orthorhombic Ir6GaAl5 (Cmmm, orthorhombic) by SevenNet-0 (machine-learned potential) (remark: without LO-TO splitting) => highest zone-center phonon frequency 383 cm⁻¹
HfZr3Se12 (Cm), -1.5% uniaxial strain along [010] by HSE06+D3 => longest distance from Se to its first shell of neighbours 2.878 Å, mean transverse strain 0.327 %